First-principles data

Ba5Pt2In (No. 69), neutral In vacancy (VIn), supercell size: 32 atoms by HSE06 → near-Fermi-level density of states (DOS, window half-width ≈ 0.4 eV) 0.666 states/eV per atom
Hf3Ni2Si4 (No. 12), Ge incorporated on the Si sublattice (GeSi) (3-fold site), 1 out of 12 by r²SCAN → near-Fermi-level density of states (DOS, window half-width ≈ 0.4 eV) 0.355 states/eV per atom
Zr3NbCo8 (No. 8), neutral Zr-on-Co antisite (ZrCo) (site 4 of 4), supercell size: 36 atoms by PBEsol → near-Fermi-level density of states (DOS, window half-width ≈ 0.4 eV) 1.235 states/eV per atom
Ti4N3 (No. 65), Mo incorporated on the Ti sublattice (MoTi) (5-fold site), 1 out of 16 by PBEsol → near-Fermi-level density of states (DOS, window half-width ≈ 0.4 eV) 0.483 states/eV per atom
potarite (PdHg) by PBEsol → near-Fermi-level density of states (DOS, window half-width ≈ 0.4 eV) 0.294 states/eV per atom
BaAu2InBi (No. 119) by r2SCAN+SOC → near-Fermi-level density of states (DOS, window half-width ≈ 0.4 eV) 0.443 states/eV per atom
Fe10GaAl5 (C2), neutral Fe vacancy (11-fold site), 32-atom cell by r2SCAN+rVV10 (remark: doubtful: the cells may differ in a second way, such as a distortion that only some of them made, so their differences needn't come from the stated change) → near-Fermi-level density of states (DOS, window half-width ≈ 0.4 eV) 0.477 states/eV per atom, spin polarisation near the Fermi level -40.39 %, total spin magnetic moment of the cell 46.53 μB, maximum site-projected spin moment 2.771 μB
La6NSe3S2 (No. 12), neutral La vacancy (VLa) (site 2 of 2), supercell size: 36 atoms by r²SCAN → near-Fermi-level density of states (DOS, window half-width ≈ 0.4 eV) 0.405 states/eV per atom
B2 ruthenium monosilicide, Mn incorporated on the Ru sublattice (MnRu), 1 out of 16 by HSE12s → near-Fermi-level density of states (DOS, window half-width ≈ 0.4 eV) 0.100 states/eV per atom
MoWSi2Ge2 (Cmmm) by r²SCAN → near-Fermi-level density of states (DOS, window half-width ≈ 0.4 eV) 0.147 states/eV per atom, MoSiGe–WSiGe mixing energy (Cmmm endmembers as reference) 0.840 meV per atom
theta-CuGa2, Si incorporated on the Ga sublattice (SiGa), Si doping level: 25% by HSE06 → near-Fermi-level density of states (DOS, window half-width ≈ 0.4 eV) 0.204 states/eV per atom
IrNiRhAl4 (No. 38) by vdW-DF3-opt2 → near-Fermi-level density of states (DOS, window half-width ≈ 0.4 eV) 0.394 states/eV per atom
Zr5Ti3N4 (No. 25) by LDA → near-Fermi-level density of states (DOS, window half-width ≈ 0.4 eV) 0.570 states/eV per atom
VPtSe3Te, I incorporated on the Se sublattice (I_Se) (site 3 of 3) in a sheet, I doping level: 16.7% by PBEsol → near-Fermi-level density of states (DOS, window half-width ≈ 0.4 eV) 0.449 states/eV per atom, spin polarisation near the Fermi level 16.79 %, total spin magnetic moment of the cell 1.056 μB, maximum site-projected spin moment 0.596 μB
Zr6NO (No. 163) by r²SCAN → near-Fermi-level density of states (DOS, window half-width ≈ 0.4 eV) 0.622 states/eV per atom
Rh2CuAl8 (No. 12) by LDA → near-Fermi-level density of states (DOS, window half-width ≈ 0.4 eV) 0.302 states/eV per atom
Hf2C (Fd-3m), Zr substituting for Hf, 1 in 32 by PBEsol → near-Fermi-level density of states (DOS, window half-width ≈ 0.4 eV) 0.376 states/eV per atom
CuGe (No. 194), neutral Ge vacancy (VGe), supercell size: 32 atoms by HSEsol → near-Fermi-level density of states (DOS, window half-width ≈ 0.4 eV) 0.272 states/eV per atom
TiNbZn2 (No. 123), neutral C at an interstitial site (C_i), supercell size: 32 atoms by PBEsol → near-Fermi-level density of states (DOS, window half-width ≈ 0.4 eV) 0.657 states/eV per atom
antiperovskite Ca3TlN, Na incorporated on the Ca sublattice (NaCa), 1 out of 24 by LDA (remark: doubtful) → near-Fermi-level density of states (DOS, window half-width ≈ 0.4 eV) 0.685 states/eV per atom
NbW3Se4Te4 (No. 156), Bi incorporated on the W sublattice (BiW) (site 2 of 3), 1 out of 9 by r2SCAN+rVV10 → near-Fermi-level density of states (DOS, window half-width ≈ 0.4 eV) 0.358 states/eV per atom
FeCoNi4 (No. 25), neutral Co vacancy (VCo), supercell size: 36 atoms by PBEsol → near-Fermi-level density of states (DOS, window half-width ≈ 0.4 eV) 1.132 states/eV per atom, spin polarisation near the Fermi level -54.57 %, total spin magnetic moment of the cell 39.25 μB, maximum site-projected spin moment 2.717 μB
Pd6SnBi2 (No. 8), Ga incorporated on the Sn sublattice (GaSn), 1 out of 4 by BEEF-vdW → near-Fermi-level density of states (DOS, window half-width ≈ 0.4 eV) 0.401 states/eV per atom
In3AlGa2N5As (No. 8) by r²SCAN → near-Fermi-level density of states (DOS, window half-width ≈ 0.4 eV) 0.072 states/eV per atom, In3Ga3N5As–In3Al3N5As mixing energy (Cm endmembers as reference) -5.317 meV per atom
HfFe2B2 (I4/mmm), neutral O interstitial, 40-atom cell by PBEsol → near-Fermi-level density of states (DOS, window half-width ≈ 0.4 eV) 0.648 states/eV per atom, spin polarisation near the Fermi level 0.81 %, total spin magnetic moment of the cell 2.412 μB, maximum site-projected spin moment 1.333 μB
V2WMoS8 (No. 156), neutral Mo-on-vanadium antisite (Mo_V) (site 1 of 2), supercell size: 36 atoms by r²SCAN → near-Fermi-level density of states (DOS, window half-width ≈ 0.4 eV) 0.191 states/eV per atom, spin polarisation near the Fermi level -43.47 %, total spin magnetic moment of the cell 4.428 μB, maximum site-projected spin moment 0.947 μB
RhAl3 (No. 194), Ni incorporated on the Al sublattice (NiAl) (3-fold site), 1 out of 24 by AM05 → near-Fermi-level density of states (DOS, window half-width ≈ 0.4 eV) 0.226 states/eV per atom
SnGeIn4Se8 (No. 160), neutral In-on-Se antisite (InSe) (next to 1 Ge and 3 In), supercell size: 28 atoms by r²SCAN → near-Fermi-level density of states (DOS, window half-width ≈ 0.4 eV) 0.239 states/eV per atom
InAlTe3 (No. 160), Pb incorporated on the Al sublattice (PbAl), 1 out of 7 by HSE06 (remark: doubtful: the result may have an error that comes from the set-up or the analysis) → near-Fermi-level density of states (DOS, window half-width ≈ 0.4 eV) 0.287 states/eV per atom
Hf3Te2 (I4/mmm), Zn substituting for Hf (10-fold site), 1 in 15 by LDA+U+SOC → near-Fermi-level density of states (DOS, window half-width ≈ 0.4 eV) 0.598 states/eV per atom
BaPd2Bi3 (R-3m), neutral C interstitial, 24-atom cell by PBEsol → near-Fermi-level density of states (DOS, window half-width ≈ 0.4 eV) 0.472 states/eV per atom
TaMoS3Se (No. 26) by MS0 → near-Fermi-level density of states (DOS, window half-width ≈ 0.4 eV) 0.424 states/eV per atom